DFT results

PBE0 predicts that Sr(N3)F (P-6m2, hexagonal) (remark: without LO-TO splitting) has a highest phonon wavenumber at q = 0 (without LO–TO splitting) of 2204 1/cm.
r²SCAN predicts that Li3AlAs2 (I-42d, tetragonal) has a volumetric mass density of 3.09 g cm⁻³ and a cohesive energy of 3.16 eV/atom. Experiment gives Li3AlAs2 (orthorhombic CaF2 superstructure, Ibca) a density of 2.99 g/cm³ (pycnometry).